Calculated properties

TiRhPtZn (I-4m2), Mn-for-Rh substitution (MnRh), 12.5% Mn-doped
functional: vdW-DF2
average DOS within approximately ±0.4 eV of the Fermi level: 0.450 states/eV per atom
spin polarization near the Fermi level: -13.90 %
net spin magnetization integrated over the cell: 1.422 μ_B
highest spin magnetic moment among all atomic sites: 2.157 μ_B

CaLa2CrO6 (R-3)
functional: rMS-RPBEl
spin polarization near the Fermi level: 100 %
highest spin magnetic moment among all atomic sites: 1.985 μ_B

LiInS2 (Pna21), (100) surface, 13.8 Å film
functional: optB88-vdW
conduction band minimum below the vacuum level: 4.43 eV

La3FeAl3Si2 (P31m), neutral Al vacancy (VAl), 27-atom supercell, referenced to the pure elements
functional: HSE06
remark: doubtful: it includes the strain energy of another functional's geometry
defect formation enthalpy ΔHf: -1.99 eV

Ba2SH2 (P-3m1), Sb substituting for S, 1 in 6
functional: HSE06
net spin magnetization integrated over the cell: 1 μ_B
highest spin magnetic moment among all atomic sites: 0.481 μ_B

ZnSnSiO5 (C2/c)
functional: rigid-ion Morse (force field)
volume per atom: 12.4 Å3/atom

2H-MoSe2 (P63/mmc), Ru-for-Mo substitution (RuMo), 1 of 8 replaced
functional: r2SCAN+D3(BJ)-ATM
net spin magnetization integrated over the cell: 1.972 μ_B
highest spin magnetic moment among all atomic sites: 0.688 μ_B

Zn7S4Te3 (R3m), Sb-for-Te substitution (SbTe) (site 1 of 3), 1 of 9 replaced
functional: optPBE-vdW
remark: doubtful: it includes the strain energy of another functional's geometry
substitution energy: 1.20 eV